Computed values

We ran MACE-MPA-0 (machine-learned potential) on a neutral Al-on-P antisite in In2AlPAs2 (space group Cm) (36-atom cell, from the pure elements) and found that its formation energy is 2.1 eV.
We ran r2SCAN on KLaZrTiO6 (space group #82) and found that its density is 5.325 g/cm³, its mean distance to the nearest neighbour is 2.109 Å, its lattice constant a is 5.622 Å, its lattice constant c is 8.151 Å, its mean distance from Zr to its 6 nearest neighbours is 2.092 Å and its mean distance from Ti to its 6 nearest neighbours is 1.974 Å.
We ran PBEsol on the (010) surface of C54 TiSi2 (space group Fddd) (4.1 Å film) and found that its mean distance to the nearest neighbour is 2.458 Å, its distance between the film's outermost nuclei is 3.015 Å and its shortest distance between two atoms is 2.436 Å.
When the (100) ZrTiSi2 surface (space group #11) (15.4 Å thick) is calculated with LDA, the density of states within about 0.2 eV of the Fermi level is 0.521 states/eV per atom.
When the point defect Ta_{i}^× in alpha-tantalum hemicarbide (space group #164) (27-atom supercell) is calculated with SCAN, the density of states within about 0.4 eV of the Fermi level is 0.301 states/eV per atom.
When lithium chromate (space group #63) is calculated with r2SCAN, the lattice constant a is 5.677 Å, the lattice constant b is 8.431 Å and the lattice constant c is 6.233 Å.
When the (100) ThOs2Si2 surface (space group #139) (6.3 Å thick) is calculated with PBEsol, the calculated band gap is 0.0 eV.
When B substituting for Si (site 2 of 11) in Ge3Si11 (space group Cm) (1 in 22) is calculated with PBE (remark: doubtful: the k-points may have missed a band edge, or a crossing of bands), the calculated widest gap near the Fermi level is 0.599 eV.
We ran PET-OMat-S (machine-learned potential) on the point defect V_{Si}^× (site 1 of 13) in GeSi13 (space group #160) (supercell of 42 atoms, under silicon-rich conditions) and found that its formation energy is 3.6 eV.
When the point defect Ga_{Co} in Fe2CoNi (space group #123) (with 25% gallium) is calculated with LDA, the density of states within about 0.4 eV of the Fermi level is 1.186 states/eV per atom, the spin polarisation near the Fermi level is -5.08 %, the net spin moment of the cell is 23.12 μB and the largest spin moment on one atom is 2.182 μB.
We ran PW91 on the (001) molybdenum surface (9.5 Å thick) and found that its density of states within about 0.2 eV of the Fermi level is 0.962 states/eV per atom.
When Li3Ag (space group #225) is calculated with PBEsol, the density of states within about 0.4 eV of the Fermi level is 0.367 states/eV per atom.